Calculated properties

[r2SCAN+rVV10] LiBaGaN2 [P21/c]: mass density = 5.54 g/cm³, decomposition energy ΔEd (compound minus competing phases) = 43 meV/atom, cohesive energy of the solid = 4.01 eV per atom